Simulation summary

Ta [Im-3m], Sb on Ta's site by r2SCAN (remark: the same calculation in PBEsol missed its lab check) → triply degenerate eigenvalue of the elastic dipole tensor (> 0 for dilatation of the crystal) 3.3 eV
bare Co(0001) surface, surface Co atom (bonded to H and 9 Co; level with the adsorbate-free surface's top heavy atom; one of 3 alike) beside reacted HBr (split into Br (on Co) and H (on Co)), coverage 1.19 per nm² by RPBE ΔSCF on r2SCAN+rVV10 geometries (remark: its calibration, in a metal, may not carry over; other products may be lower; about the mean of a spin-split line) → binding energy of the Co 2p3/2 photoemission line (zero at the Fermi level, calibrated using one measured line) 778.15 eV
amorphous indium gallium zinc oxide with an atomic ratio of In:Ga:Zn = 1:2:1, In atom (with a share of the trapped electrons; neighbours O at 2.10, 2.16, 2.28 and 2.45 Å; nearest metal Ga at 2.55 Å; 4.36 Å from the defect) at an O vacancy holding one H (charge -1; as H on metal; the missing O was bonded to 1 In, 1 Ga and 1 Zn; nearest metals In at 2.0 Å, Zn at 2.1 Å, Ga at 2.6 Å, Ga at 3.2 Å and Zn at 3.5 Å) by r2SCAN ΔSCF (remark: not checked against measurements; a learned potential made the glass; metals trap two of the electrons, and in HSE06 such forms are almost never as stable as charge +1; includes a lasting rearrangement of the glass; without the cell's charged background, about 0.2 eV higher per unit of positive charge) → indium 3d core-level binding energy minus its mean value in the film without defects -0.38 eV
Hf0.5Zr0.5O2:Ge (Pca2₁, Ge on 6.25% of cation sites), (111) film at +1% biaxial strain, one quasi-random Hf15Zr15Ge2O64 cell, uniform polarization reversal with the polar and spacer layers swapping roles by r2SCAN+rVV10 (remark: not checked against measurements; another path to the same state is lower) → ferroelectric switching barrier 45.0 meV per formula unit